Compound, Space group, Case, Theory, Remark, Result
zincite (ZnO), -, "point defect Ga_Zn, q = +1, defect density 1×10²⁰ cm⁻³, without phonon-carrier scattering, orientational average", PBEsol (partly with r2SCAN force constants) + T-matrix and Boltzmann transport, the same calculation in r2SCAN missed its lab check on dopants that give free carriers; the defect's scattering is probably a little low, phonon thermal conductivity kph at 300 K for a Casimir length of 20 nm 9.79 W/mK; phonon thermal conductivity kph at 300 K for a Casimir length of 100 nm 19.2 W/mK; phonon thermal conductivity kph at 300 K for a Casimir length of 1000 nm 31.8 W/mK
zincblende BN, -, "point defect P_B, q = +1, 1 unpaired spin, without phonon-carrier scattering", r2SCAN + T-matrix and Boltzmann transport, this method missed its lab check on dopants that give free carriers; the defect's scattering is probably a little low; leaves out scattering by the defect's spin or reorientation, "lattice thermal conductivity κL (300 K, 1e17 defects/cm³) 813 W/mK; lattice component of the thermal conductivity at 300 K with 1 × 10¹⁸ defects per cm³ 801 W/mK; 300 K lattice thermal conductivity at a defect density of 1E19 cm-3 715 W/mK; lattice thermal conductivity at 300 K for a defect concentration of 1 × 10²⁰ cm⁻³ 453 W/mK; lattice thermal conductivity at 300 K for a defect concentration of 1 × 10²¹ cm⁻³ 201 W/mK"
bixbyite In2O3, "Ia-3, cubic", "point defect Fe_In, S6-symmetric In site, charge +2, 3 unpaired electrons, no free-carrier scattering, 1e20 defects/cm³", r2SCAN + T-matrix and Boltzmann transport, this method missed its lab check on dopants that give free carriers; the defect's scattering is probably a little low; leaves out scattering by the defect's spin or reorientation; the change in the bonds probably reaches beyond the atoms calculated, phonon thermal conductivity kph at 300 K for a Casimir length of 20 nm 3.44 W/mK; phonon thermal conductivity kph at 300 K for a Casimir length of 100 nm 5.66 W/mK; phonon thermal conductivity kph at 300 K for a Casimir length of 1000 nm 9.55 W/mK
wurtzite AlN, P63mc, "Ba on Al's site, charge -1, no free-carrier scattering, 1e20 defects/cm³, averaged over directions", r2SCAN + T-matrix and Boltzmann transport, this method missed its lab check on dopants that give free carriers, phonon thermal conductivity at 300 K with the defect's mass mismatch but unchanged force constants 133 W/mK
cubic C, "Fd-3m, cubic", "point defect F_C, N_defect = 1e20 cm^-3, charge state +1, free-carrier scattering omitted", r2SCAN + T-matrix and Boltzmann transport, this method missed its lab check on dopants that give free carriers, "phonon thermal conductivity at 300 K with the defect's mass mismatch but unchanged force constants 1620 W/mK; κL (300 K, defect IFC perturbation only) 661 W/mK"
cubic InP, "F-43m, cubic", "point defect Al_i, N_defect = 1e20 cm^-3, charge state +3, free-carrier scattering omitted", HSE06 (partly with r2SCAN force constants) + T-matrix and Boltzmann transport, the same calculation in r2SCAN missed its lab check on dopants that give free carriers; the defect's scattering is probably a little low, phonon thermal conductivity kph at 300 K for a Casimir length of 20 nm 3.24 W/mK; phonon thermal conductivity kph at 300 K for a Casimir length of 100 nm 6.34 W/mK; phonon thermal conductivity kph at 300 K for a Casimir length of 1000 nm 12.9 W/mK
diamond cubic Si, "Fd-3m, cubic", "point defect N_i, defects of charge +1, ignoring scattering from mobile carriers", PBEsol (partly with r2SCAN force constants) + T-matrix and Boltzmann transport, "the same calculation in r2SCAN missed its lab check on dopants that give free carriers; from a small supercell, whose images affect the defect strongly; rough, as an atom is too loosely held to be harmonic", "lattice thermal conductivity κL (300 K, 1e17 defects/cm³) 131 W/mK; lattice component of the thermal conductivity at 300 K with 1 × 10¹⁸ defects per cm³ 126 W/mK; 300 K lattice thermal conductivity at a defect density of 1E19 cm-3 104 W/mK; lattice thermal conductivity at 300 K for a defect concentration of 1 × 10²⁰ cm⁻³ 56.4 W/mK"
3C-SiC, "F-43m, cubic", "point defect Al_C, charge state +3, 2 unpaired electrons, off-site Al resembling a vacancy-interstitial pair, free-carrier scattering neglected, defect concentration 1 × 10²⁰ cm⁻³", PBEsol (partly with r2SCAN force constants) + T-matrix and Boltzmann transport, "the same calculation in r2SCAN missed its lab check on dopants that give free carriers; the defect's scattering is probably a little low; leaves out scattering by the defect's spin or reorientation; may not be converged in the phonon mesh; from a small supercell, whose images affect the defect strongly", phonon thermal conductivity kph at 300 K for a Casimir length of 20 nm 24.7 W/mK; phonon thermal conductivity kph at 300 K for a Casimir length of 100 nm 45.9 W/mK; phonon thermal conductivity kph at 300 K for a Casimir length of 1000 nm 69.8 W/mK
beta-Si3N4, -, "point defect Pt_Si, q = -4, Pt relaxed off-site, no electron–phonon scattering, defect density 1e20 cm⁻³", HSE06 (partly with r2SCAN force constants) + T-matrix and Boltzmann transport, the same calculation in r2SCAN missed its lab check on dopants that give free carriers; the defect's scattering is probably a little low; this method makes the pure crystal's conductivity far too high, κ_lat perpendicular to c at 300 K 34.2 W/mK; c-axis lattice thermal conductivity κL at 300 K 60.5 W/mK
α-GaN, -, "point defect Mn_Ga, charge state -1, 5 unpaired electrons, free-carrier scattering neglected, defect concentration 1 × 10²⁰ cm⁻³", HSE06 (partly with r2SCAN force constants) + T-matrix and Boltzmann transport, the same calculation in r2SCAN missed its lab check on dopants that give free carriers; the defect's scattering is probably a little low; leaves out scattering by the defect's spin or reorientation, κ_lat perpendicular to c at 300 K 180 W/mK; c-axis lattice thermal conductivity κL at 300 K 175 W/mK
α-Al2O3, R-3c, "Pt on Al's site, charge +1, no free-carrier scattering, 1e20 defects/cm³, averaged over directions", PBEsol (partly with r2SCAN force constants) + T-matrix and Boltzmann transport, the same calculation in r2SCAN missed its lab check on dopants that give free carriers; the defect's scattering is probably a little low, "κL (300 K, defect IFC perturbation only) 33.7 W/mK"
rhombohedral ZnInGaO4, "R3m, rhombohedral", "point defect Au_In, ordered model, q = +2, n_def = 1×10²⁰ cm⁻³, without phonon-carrier scattering", HSE06 (partly with r2SCAN force constants) + T-matrix and Boltzmann transport, "the same calculation in r2SCAN missed its lab check on dopants that give free carriers; the defect's scattering is probably a little low; the change in the bonds probably reaches beyond the atoms calculated; the real, disordered material conducts heat much less well", κ_lat perpendicular to c at 300 K 23.3 W/mK; c-axis lattice thermal conductivity κL at 300 K 17.1 W/mK
cubic BAs, "F-43m, cubic", "point defect Fe_i, 1×10^20 uncharged defects per cm³, each with 2 unpaired electrons", r2SCAN + T-matrix and Boltzmann transport, this method missed its lab check; leaves out scattering by the defect's spin or reorientation, phonon thermal conductivity kph at 300 K for a Casimir length of 20 nm 16.8 W/mK; phonon thermal conductivity kph at 300 K for a Casimir length of 100 nm 40.5 W/mK; phonon thermal conductivity kph at 300 K for a Casimir length of 1000 nm 78.2 W/mK
rutile SnO2, P42/mnm, "Ga on Sn's site, charge -1, no free-carrier scattering, 1e20 defects/cm³", r2SCAN + T-matrix and Boltzmann transport, this method missed its lab check on dopants that give free carriers; the defect's scattering is probably a little low, κ_lat perpendicular to c at 300 K 37.5 W/mK; c-axis lattice thermal conductivity κL at 300 K 54.8 W/mK
diamond-cubic Ge, -, "point defect H_i, N_defect = 1e20 cm^-3, charge state -1, free-carrier scattering omitted", HSE06 (partly with r2SCAN force constants) + T-matrix and Boltzmann transport, "the same calculation in r2SCAN missed its lab check on dopants that give free carriers; from a small supercell, whose images affect the defect strongly", phonon thermal conductivity kph at 300 K for a Casimir length of 20 nm 7.48 W/mK; phonon thermal conductivity kph at 300 K for a Casimir length of 100 nm 14.9 W/mK; phonon thermal conductivity kph at 300 K for a Casimir length of 1000 nm 25.9 W/mK
wurtzite InN, P63mc, "Al on In's site, neutral, 1e20 defects/cm³, averaged over directions", HSE06 (partly with r2SCAN force constants) + T-matrix and Boltzmann transport, the same calculation in r2SCAN missed its lab check, "phonon thermal conductivity at 300 K with the defect's mass mismatch but unchanged force constants 78.4 W/mK; κL (300 K, defect IFC perturbation only) 96.0 W/mK"
monoclinic ZrO2, "P21/c, monoclinic", "point defect F_O, threefold-coordinated O site, +1 charge state, free-carrier scattering neglected, defect concentration 1×10²⁰ cm⁻³, directionally averaged", r2SCAN + T-matrix and Boltzmann transport, this method missed its lab check on dopants that give free carriers; the host's anharmonic force constants fit less well than usual, phonon thermal conductivity at 300 K with the defect's mass mismatch but unchanged force constants 10.8 W/mK
zincblende GaP, -, "point defect Na_Ga, N_defect = 1e20 cm^-3, charge state -2, free-carrier scattering omitted", r2SCAN + T-matrix and Boltzmann transport, this method missed its lab check on dopants that give free carriers; the defect's scattering is probably a little low, phonon thermal conductivity kph at 300 K for a Casimir length of 20 nm 5.86 W/mK; phonon thermal conductivity kph at 300 K for a Casimir length of 100 nm 11.7 W/mK; phonon thermal conductivity kph at 300 K for a Casimir length of 1000 nm 20.0 W/mK
zincblende InAs, "F-43m, cubic", "point defect Sb_As, with 1 × 10²⁰ cm⁻³ of charge-neutral defects", r2SCAN + T-matrix and Boltzmann transport, this method missed its lab check; the host's gap nearly or wholly closes in this functional, phonon thermal conductivity kph at 300 K for a Casimir length of 20 nm 3.10 W/mK; phonon thermal conductivity kph at 300 K for a Casimir length of 100 nm 6.61 W/mK; phonon thermal conductivity kph at 300 K for a Casimir length of 1000 nm 13.1 W/mK
zincblende BP, "F-43m, cubic", "point defect Be_B, defects of charge -1, ignoring scattering from mobile carriers", r2SCAN + T-matrix and Boltzmann transport, this method missed its lab check on dopants that give free carriers, "lattice thermal conductivity κL (300 K, 1e17 defects/cm³) 473 W/mK; lattice component of the thermal conductivity at 300 K with 1 × 10¹⁸ defects per cm³ 470 W/mK; 300 K lattice thermal conductivity at a defect density of 1E19 cm-3 451 W/mK; lattice thermal conductivity at 300 K for a defect concentration of 1 × 10²⁰ cm⁻³ 346 W/mK; lattice thermal conductivity at 300 K for a defect concentration of 1 × 10²¹ cm⁻³ 165 W/mK"
B3 AlAs, -, "point defect Cu_i, defects of charge +1, ignoring scattering from mobile carriers", HSE06 (partly with r2SCAN force constants) + T-matrix and Boltzmann transport, the same calculation in r2SCAN missed its lab check on dopants that give free carriers; the defect's scattering is probably a little low, "lattice thermal conductivity κL (300 K, 1e17 defects/cm³) 99.6 W/mK; lattice component of the thermal conductivity at 300 K with 1 × 10¹⁸ defects per cm³ 95.3 W/mK; 300 K lattice thermal conductivity at a defect density of 1E19 cm-3 73.7 W/mK; lattice thermal conductivity at 300 K for a defect concentration of 1 × 10²⁰ cm⁻³ 34.1 W/mK; lattice thermal conductivity at 300 K for a defect concentration of 1 × 10²¹ cm⁻³ 13.1 W/mK"
AlSb, F-43m, "Zn on Al's site, charge -1, no free-carrier scattering, 1e20 defects/cm³", HSE06 (partly with r2SCAN force constants) + T-matrix and Boltzmann transport, the same calculation in r2SCAN missed its lab check on dopants that give free carriers, phonon thermal conductivity at 300 K with the defect's mass mismatch but unchanged force constants 54.3 W/mK
periclase (MgO), -, "point defect Y_Mg, N_defect = 1e20 cm^-3, charge state +1, free-carrier scattering omitted", r2SCAN + T-matrix and Boltzmann transport, this method missed its lab check on dopants that give free carriers, phonon thermal conductivity at 300 K with the defect's mass mismatch but unchanged force constants 44.6 W/mK
β-Ga2O3, C2/m, "F on O's site, threefold (two octahedral Ga neighbors) O site, charge +1, no free-carrier scattering, 1e20 defects/cm³, axes b < c < a", r2SCAN + T-matrix and Boltzmann transport, this method missed its lab check on dopants that give free carriers; the defect's scattering is probably a little low, a-axis phonon thermal conductivity at 300 K 13.7 W/mK; phonon thermal conductivity in the b direction at 300 K 21.6 W/mK; phonon thermal conductivity normal to the (001) plane at 300 K 17.6 W/mK